Formula & Symmetry & Case & Functional & Remark & Result \\
\hline
In₂O₃ & Ia3̄, cubic & cubic bixbyite, relaxed uniaxial tension in the [110] direction & r²SCAN & - & transverse strain (along [001], at 15% tensile strain) -4.9 %; transverse strain (along [001], at 16.2% tensile strain) -5.3 %; transverse strain (along [001], at 17.5% tensile strain) -5.5 % \\
reaction Mo(CH2CHCH2)Cp(CO)2* → Mo(CH2CHCH2)Cp(CO)* + CO* on Mo(110) precovered with 9.1 CO per nm² & - & A = 1.75 nm² & r²SCAN+rVV10//rev-vdW-DF2 & the same calculation in rev-vdW-DF2 missed its lab check on clean surfaces' barriers; any barrier to entering the layer is left out & energy of the transition state relative to the gas-phase reactant -1.97 eV \\
SiClI_ads → SiCl_ads + I_ads on silicon-terminated Mo₅Si₃(110) & - & - & optB88-vdW//rev-vdW-DF2 & the same calculation in rev-vdW-DF2 missed its lab check & activation barrier from the adsorbed reactant 0.31 eV \\
hydroxylated (010) surface of β-Ga₂O₃ with OH densities of 5.8 nm⁻² (terminal) and 5.8 nm⁻² (bridging) & - & surface O atom (bonded to H and Ga, and to Sn of the adsorbate; donating an H bond to O; 0.5 Å below the adsorbate-free surface's top heavy atom) beside the adsorbed product of the step O-Sn(NMe2)3* + H2O → O-Sn(NMe2)2(OH)* + HNMe2 (earlier: Sn(NMe2)4 binds at O-H and loses NMe2 as HNMe2), adsorption density 0.73 nm⁻² & r²SCAN+rVV10 & the product may have lower forms & bond length O-H 0.99 Å; bond length O-Ga 1.95 Å; bond length O-Sn (to the adsorbate) 2.11 Å; hydrogen-bond length from H to its acceptor (donated to O) 1.72 Å \\
atomistic model 2 of the all-amorphous SiO₂-on-InGaZnO₄ stack & - & Si atom (bonded to 3 O at 1.59 Å and 1 F at 1.64 Å; bonded to the added F; 1.7 Å into the amorphous SiO2 from the interface) at an O vacancy with added F (charge +1; 0.5 Å into the amorphous SiO2 from the interface) in a stack & r²SCAN ΔSCF on HSE06 geometries & atoms' shifts narrowly missed their lab check; one small model of the interface; includes a wider rearrangement of the stack; the frozen core made Si's shifts 12% too large in test molecules & core-level Si 2p binding-energy shift (relative to the same atom without the defect) 1.03 eV \\
alpha-Al2O3 & R-3c & Y on Al's site next to a vacancy of O, net spin 1 μB at charge -1 and 0 μB at charge -2 & r²SCAN & the spin is unsure; a lower electronic state was found; such barriers missed their lab check, and real ones can be far lower & classical capture barrier from the configuration-coordinate curves (electron capture at charge -1) 0.28 eV; Marcus capture barrier (electron capture at charge -1) 0.28 eV \\
initially clean Cu(111) with 1.5 O atoms added per nm² & - & recoil ejection of CuO from the surface, whole CuO group kicked away from the surface along its normal, ligands shared with neighbours included, 9 Cu-Cu and 2 O-Cu surface bonds, Cu 1.09 Å below the topmost atom, 0.66 nm² slab cell at 0 K, single trajectory, 7.744 eV recoil & r²SCAN molecular dynamics & - & magnetic moment within the CuO's atomic spheres (at 129.76 fs) 0.00 μB; magnetic moment within the CuO's atomic spheres (at 176.45 fs) 0.70 μB \\
clean (110) surface of InSb & - & reaction Si2H6(g) → SiH3* + SiH3* (dissociative adsorption; SiH3 goes to the In atom and SiH3 to the Sb atom) at two bonded surface atoms (bare In and bare Sb), surface supercell of 1.80 nm² & r²SCAN+rVV10 & this method missed its lab check on barriers & activation barrier (from the adsorbed state) 1.64 eV; transition-state energy (relative to the separated reactants) 1.12 eV; reverse barrier 1.77 eV; overall barrier (largest rise from any state to a later one) 1.64 eV \\
gas-phase protolysis PtH(CH3)(cod) + H2 → PtH2(cod) + CH4 & - & cod: 1,5-cyclooctadiene & transition-state theory with Eckart tunneling on r²SCAN-D4//ωB97X-D3(BJ) & the same calculation in ωB97M-V missed its lab check on rates & log10 of the rate constant in cm³ molecule⁻¹ s⁻¹ (100 °C, high-pressure limit) -25.7; log10 of the rate constant in cm³ molecule⁻¹ s⁻¹ (200 °C, high-pressure limit) -22.9; log10 of the rate constant in cm³ molecule⁻¹ s⁻¹ (300 °C, high-pressure limit) -21.1; log10 of the rate constant in cm³ molecule⁻¹ s⁻¹ (400 °C, high-pressure limit) -19.8 \\
(101) surface of α-cristobalite SiO₂ with 4.9 Q³ silanols/nm² & - & band of the O-O stretch of OH bonded to Hf and O (one mode per cell) at the reacting site after the step O-HfCl3* + H2O2 → O-HfCl2(OOH)* + HCl (earlier: HfCl4 binds at O-H and loses Cl as HCl), simulation cell of 1.6 nm² & HSE06-D3(BJ) & the product may have lower forms & mean length of the stretching bonds 1.453 Å \\
β-Si3N4(0001) with 6.0 NH2 and 6.0 NH per nm² & - & reaction N-H* + CoCp(CO)2 → N-Co(CO)2* + CpH (first ligand exchange), 1.50 nm² cell & r²SCAN+rVV10 & - & zero-point correction to the activation barrier (from the adsorbed state) -0.14 eV; zero-point correction to the transition-state energy (relative to the separated reactants) -0.14 eV; zero-point correction to the adsorption energy before reaction 0.01 eV; zero-point correction to the reaction energy (from the separated reactants to the separated products) -0.09 eV \\
amorphous 5:1:3 indium-gallium-zinc oxide & - & O atom (neighbours Ga at 1.81 Å (which has 4 O), In at 2.10 Å (6 O), In at 2.27 Å (5 O); 3.37 Å from the defect) at an O vacancy (charge 0; the missing O was bonded to 4 In; nearest metals In at 1.8 Å, In at 1.9 Å, In at 1.9 Å, In at 3.6 Å and In at 3.7 Å), broadened by 1 eV, energy scale aligned to the experimental peak of ZnO & r²SCAN with half a core hole & not checked against measurements; a learned potential made the glass & peak cross-section of the O K-edge absorption (1st of 3 peaks) 0.82 Mb; peak cross-section of the O K-edge absorption (2nd of 3 peaks) 1.08 Mb; peak cross-section of the O K-edge absorption (3rd of 3 peaks) 0.41 Mb \\